Calculated properties

reaction Ru(C6H6)(chd)* → Ru(chd)* + C6H6* on Ru(0001), chd: 1,3-cyclohexadiene
functional: optB88-vdW//rev-vdW-DF2
remark: this method puts whole depositions too far uphill
ΔE_rxn (species adsorbed separately): -2.51 eV

HfNCl₂ on the Hf/N-terminated (100) surface of HfN
functional: rev-vdW-DF2
remark: the program warned about an electronic state
net Bader charge of the adsorbate: -0.93 e
ΔΦ upon adsorption (1 adsorbate per 1.03 nm²): 0.69 eV
ω_max of the adsorbate (harmonic): 763 1/cm

amorphous SiO₂ with 4.1×10¹⁴ OH/cm², reaction [C11H19O2]* + MoCl5 → Cl* + [C11H19O2]MoCl4 at a full inhibitor layer of 2,2,6,6-tetramethyl-3,5-heptanedione (enol) (bound by Hthd + OH* → C11H19O2* + H2O; 1.4 per nm²), at a gas pressure of 10 Pa, in a 1.45 nm² simulation cell
functional: transition-state theory on optB88-vdW//r²SCAN+rVV10
remark: not checked against measurements; from a constrained structure, not a true saddle; one patch of a glass that a learned potential made; the reference layer relaxed to a lower form; the slab has a lower form; with estimated vibrations
log10 of the forward rate constant from the adsorbed state (s⁻¹) at 400 °C: -18.1

vacancy on the O sublattice at the 180° ferroelectric domain wall on (010) in polar orthorhombic (Pca2₁) Hf₀.₅Zr₀.₅O₂, with tetragonal displacements inverted across the wall and no slip of the polar layers, giving local Pbca order, alternating cation planes normal to c, charge state +1, 4-fold coordinated oxygen site at (0.25, 0.25, 0.25) in reduced coordinates of the nonpolar parent, 53 Å² of wall per defect, wall motion taking oxygen across the cation plane
functional: LDA on r²SCAN+rVV10 geometries
remark: not checked against measurements; uncorrected for its images' field, which can attract the wall
Eb (wall step through the defect, easier direction): 0.926 eV
energy barrier for the DW to step through the point defect, hard direction of motion: 0.946 eV
overall activation energy for the domain wall to cross the defect, easier direction: 0.942 eV
overall DW propagation barrier across the defect site (harder direction): 0.964 eV

surface reaction NH₃(ads) + Cl(ads) → NH₂(ads) + HCl(ads) on Si-terminated C49 TiSi₂(021) (a < c < b setting)
functional: rev-vdW-DF2
remark: this method missed its lab check
barrier height from the separately adsorbed reactants: 1.10 eV

elemental silicon (Si), N–N defect pair (Nᵢ–Nᵢ), charge 0, C2h symmetry, local vibrational mode: the 7th highest of 8, mostly of atoms other than the defect's N and N
functional: r²SCAN
fraction of the mode's kinetic energy on a Si atom 1.73 Å from the defect's N atom (largest fraction among 4 such atoms): 0.25
fraction of the mode's kinetic energy on a Si atom 1.73 Å from the defect's N atom (2nd largest fraction among 4 such atoms): 0.24
squared amplitude of the normalised mass-weighted eigenvector on a nearby Si atom (highest value among 4 such atoms): 0.09
fractional contribution of a nearby silicon atom to the kinetic energy of the mode (2nd highest of 4 such contributions): 0.09
normalised kinetic energy distribution (KED) weight of the Si atom contributing 3rd most to the mode out of 4 nearby: 0.06
normalized kinetic energy distribution (KED) weight of the Si atom contributing 4th most to the mode out of 4 nearby: 0.06

polar o-ZrO₂ with 6.25% of the cations replaced by Al and 1.56% of the O sites left vacant as compensation, unstressed, one Zr₃₀Al₂O₆₃ SQS, uniform polarization inversion, SA-type oxygen displacement across the cation planes, Pbcm structure on the path
functional: PBEsol
remark: not checked against measurements
ferroelectric switching barrier: 126.5 meV per formula unit
energy of the switched state relative to the initial state, with the dopant sites unchanged: 13.5 meV per formula unit
switched charge density along c divided by two (Ps): 72.2 μC cm⁻²

gaseous PF5, name: phosphorus pentafluoride
functional: ωB97X-D3(BJ)
shortest P–F bond length (central atom to ligand): 1.547 angstrom
longest P–F distance from the central atom to a ligand: 1.585 angstrom
minimum bond angle θ(F–P–F): 90 deg
max. bond angle F-P-F: 180 deg

dititanium nitride (Ti₂N) (P4₂/mnm, tetragonal), Cu atom occupying a N lattice site, rich limits from the elemental reference phases or the onset of spontaneous vacancy formation, neglecting secondary compound phases
functional: r²SCAN
remark: not checked against measurements
heat of solution of bulk copper at the Ti-rich limit: 2.82 eV
heat of solution of bulk copper at the N-rich limit: 7.23 eV

4H-SiC (P63mc), F on C's site next to a vacancy of Si, 4H polytype, charge +1, spin 1, on the hexagonal site of Si and the quasi-cubic site of C, about Cs symmetry, nucleus: Si with 4 C at 1.82 to 1.90 Å, 1.82 Å from the atom with the most spin
functional: DD-PBE0 on HSE06 geometries
spin density integrated over the atom's Voronoi cell: 0.016 electrons

niobium monoarsenide (NbAs) (I4₁md, tetragonal), free-standing (001) slab, 1.77 nm thick,, 12 atomic layers thick, inequivalent surfaces, Nb-terminated top covered by an ordered fluorine overlayer at 8.3 atoms nm⁻², T = 300 K, current ∥ the less conductive in-plane ⟨100⟩ axis
functional: r²SCAN
remark: not checked against measurements
ballistic conductance per unit width: 4.10 G₀/nm
Sharvin conductance per unit cross section GSh/A: 0.180 ×10¹⁵ S/m²
ballistic conductance per unit area relative to bulk: 3.56
conductivity normalised by its bulk value at the same constant τ: 2.29

Ti adatom on a free-standing 1T-ZrS₂ monolayer containing a single top-layer S vacancy
functional: rev-vdW-DF2 on r²SCAN+rVV10 geometries
remark: the same calculation in r2SCAN+rVV10 missed its lab check; a lower state that displaces an atom of the sheet isn't counted; a site away from the opening is lower
−ΔE_ads at the most stable site, relative to the free atom: 5.27 eV
energy relative to an adatom on the pristine sheet at its deepest site: -0.10 eV

the reaction SiFI* → SiI* + F* on Co/Si-terminated CoSi(100)
functional: harmonic transition-state theory on optB88-vdW//rev-vdW-DF2
remark: the same calculation in rev-vdW-DF2 missed its lab check on barriers
log10(kf/s⁻¹) at 200 °C: 5.1
log10(kf/s⁻¹) at 300 °C: 6.5
log10(kf/s⁻¹) at 400 °C: 7.4
common logarithm of the rate constant of the back reaction in s⁻¹ per site, at 300 °C and unit coverages: 7.3

gaseous TiCl3(NC4H8)⁺, doublet, cation of: trichloro(pyrrolidino)titanium
functional: ωB97X-D3(BJ)
remark: the ion is at best metastable
central atom–ligand distance d(Ti–Cl): 2.129 angstrom
Ti–N distance: 2.025 angstrom
Cl–Ti–Cl valence angle: 114 deg
minimum bond angle θ(Cl–Ti–N): 103 deg
largest Cl–Ti–N bond angle: 106 deg

the gas-phase reaction W(CO)5(NH3) → W(CO)4(NH3) + CO
functional: a collision-limit estimate on r²SCAN-D4//PBE0-D3(BJ)
remark: not checked against measurements
log10 k∞ (s⁻¹), upper bound, 200 °C: -1.8
log10 k∞ (s⁻¹), upper bound, 300 °C: 1.9
log10 k∞ (s⁻¹), upper bound, 400 °C: 4.4

bare Cu(111) slab, reaction Hf(NEtMe)4 → Hf(NEtMe)3* + NEtMe* (Hf(NEtMe)4 = tetrakis(ethylmethylamido)hafnium) at a full inhibitor layer of pyridine (bound by pyridine → C5H4N* + ½ H2; 4.7 per nm²), less one molecule per cell,, at a gas pressure of 10 Pa, in a 1.48 nm² simulation cell
functional: transition-state theory on optB88-vdW//r²SCAN+rVV10
remark: not checked against measurements; from a constrained structure, not a true saddle; the final products' energy is unknown; with estimated vibrations
log10 of the net rate per site in s⁻¹ at 150 °C, for this reaction in the absence of competing ones: -27.5
log10 of the net rate per site in s⁻¹ at 250 °C, for this reaction in the absence of competing ones: -23.4
log10 of the net rate per site in s⁻¹ at 350 °C, for this reaction in the absence of competing ones: -20.5

diarsenic triselenide (As₂Se₃) (C2/m, monoclinic), Si atom occupying an As lattice site, 4i Wyckoff site, 6 Se neighbours, mean distance 2.68 Å, chemical potentials set to the elemental phases
functional: r²SCAN+rVV10 with HSE06 band edges
remark: not checked against measurements
E_form (EF at midgap): -0.43 eV
energetically most favorable charge state, Fermi level halfway between VBM and CBM: 1 e

dissociation of adsorbed CH₃CN into adsorbed CH₂CN and H on the N/Ti-terminated TiN(100) surface
functional: RPBE//rev-vdW-DF2
activation energy from the adsorbed reactant: 1.31 eV
Ea,app (from the gas-phase reactant): 1.12 eV

glassy InGaZnO₄, reaction Ga-O + H2 → Ga-H + H-O of one molecule with one Ga-O bond, at one 1.86 Å bond picked as typical, with the attacked Ga bonded to 4 O, and the leaving O to 2 Ga, 1 Zn and 1 In at angles of 83°, 98° and 116° to the bond, in the product
functional: r²SCAN+rVV10
remark: a learned potential made the glass; other bonds change too; reducing the cations instead may be far more favourable; the attacked bond doesn't fully break
r(Ga_attacked–O_leaving): 1.96 angstrom
distance between the attacked Ga and the attacking H of the molecule: 1.54 angstrom
d(H_attacking–H_transferred): 3.31 angstrom
O···H distance (leaving atom to transferred atom): 1.02 angstrom

GaAl₇N₈ (Cm, monoclinic), Zn interstitial, alloy with ordered site occupancies
functional: r²SCAN with HSE06 band edges
remark: a charge may not be stable; a lower state may be missing
lowest charge state that is stable: -2 e

chlorine-passivated (2×1) reconstruction of the germanium (001) surface, outside the reaction site, reaction SiHCl3(g) → SiHCl2* + Cl* (dissociative adsorption) at the two atoms of one dimer (bare Ge and bare Ge), in-plane supercell area 2.56 nm²
functional: rev-vdW-DF2//r²SCAN+rVV10
remark: not checked against measurements
ΔE_ads before reaction (negative if bound): -0.62 eV
ΔE_rxn from the separated reactants to the product: -0.96 eV

gaseous SnH2(OSiMe3), name: dihydrido(trimethylsiloxo)tin
functional: ωB97M-V//ωB97X-D3(BJ)
remark: not checked against measurements
adiabatic ionization potential with rearrangement of the cation: 6.36 eV

gaseous Ga(C5Me5), name: (pentamethylcyclopentadienyl)gallium
functional: r²SCAN-D4//ωB97X-D3(BJ)
remark: not checked against measurements
IE_v: 7.56 eV

transition state of the gas-phase ligand exchange Rh(acac)(cod) + AlH3 → RhH(cod) + AlH2(acac), singlet path, step 2 of 2; acac: acetylacetonate, cod: 1,5-cyclooctadiene
functional: ωB97X-D3(BJ)
Al-O bond distance (bond that forms during the reaction): 1.82 angstrom
Mayer bond order (MBO) of the Al–O bond created during the reaction: 0.81